First-principles data

Li2Ca3Si2B12 (I4/mmm, no. 139) was studied in r²SCAN, where its formation energy equals -0.42 eV/atom.
Within r2SCAN+U, Y2MnO4(AsO4) (I-4m2) is found to have a formation energy of -2.62 eV/atom.
K3BF6 (Fm-3m, no. 225) was studied in r2SCAN0, where its formation energy equals -2.87 eV/atom.
Within GGA-PBE, Na2CrS2 (Cmc21, no. 36) is found to have a formation energy of -0.82 eV/atom.